Calculated properties

r²SCAN run on Zr₃GeB in Cmcm finished: electrons per atom (filled shells, Zr 4d) = 2.9, band centre from the Fermi level (filled shells, Zr 4d) = -1.68 eV, electrons per atom (filled shells, Ge 4s) = 1.4, band centre from the Fermi level (filled shells, Ge 4s) = -8.57 eV, electrons per atom (filled shells, Ge 4p) = 3.1, band centre from the Fermi level (filled shells, Ge 4p) = -2.38 eV
r2SCAN+rVV10 run on Cs2SeCl6 in Fm-3m finished: electrons per atom (filled shells, Cs 5p) = 6.0, band centre from the valence band top (filled shells, Cs 5p) = -5.97 eV, electrons per atom (filled shells, Se 4p) = 3.0, electrons per atom (filled shells, Cl 3p) = 5.4, band centre from the valence band top (filled shells, Cl 3p) = -1.47 eV
r²SCAN run on Pt2PdIn in P4/mmm finished: electrons per atom (filled shells, In 5p) = 2.0, band centre from the Fermi level (filled shells, In 5p) = -4.32 eV
r2SCAN+rVV10 run on K₅CuO₂Se in P4/mmm finished: electrons per atom (filled shells, K 3p) = 5.9, band centre from the valence band top (filled shells, K 3p) = -14.11 eV, electrons per atom (filled shells, Cu 3d) = 9.5, band centre from the valence band top (filled shells, Cu 3d) = -1.84 eV, electrons per atom (filled shells, O 2p) = 5.3, band centre from the valence band top (filled shells, O 2p) = -2.25 eV